First-principles data

* amorphous Ga-Zn oxide (Ga:Zn = 1:5), Zn atom (bonded to 4 O; 3.53 Å from the defect) at an O vacancy holding two H (charge +2; as one H on metal and a hydroxyl; the missing O was bonded to 1 Ga and 3 Zn; nearest metals Ga at 1.7 Å, Zn at 2.1 Å, Zn at 2.1 Å, Zn at 2.3 Å and Zn at 3.4 Å): LAK on r2SCAN geometries (remark: such values missed their lab check; a learned potential made the glass) electric quadrupole interaction constant C_Q(⁶⁷Zn) 16.3 MHz
* gallium zinc oxide (amorphous, 1 Ga per 1 Zn), Zn atom (neighbours O at 1.96, 1.97, 2.04 and 2.05 Å; nearest metal Zn at 2.65 Å; 3.93 Å from the defect) at an O vacancy (charge +2; the missing O was bonded to 2 Ga and 1 Zn; nearest metals Ga at 3.0 Å, Zn at 3.0 Å, Ga at 3.0 Å, Ga at 3.0 Å and Ga at 3.7 Å): r2SCAN meta-GGA (remark: such values missed their lab check; a learned potential made the glass; includes a lasting rearrangement of the glass) electric quadrupole interaction constant C_Q(⁶⁷Zn) -17.0 MHz, electric field gradient asymmetry parameter 0.75